Computed values

According to vdW-DF2, Mn2NiReSi4Y2 (I-4, no. 82) (remark: doubtful: it includes the strain energy of another functional's geometry) has a mixing energy relative to Y2Mn3NiSi4 and Y2Re3NiSi4 in the P-4m2 structure of -3.457 meV/atom.